According to LDA, a slab model of the (100) surface of NbW (approximately 10 Å thick, with Ni on the outermost Nb sites) has a work function φ of 4.17 eV.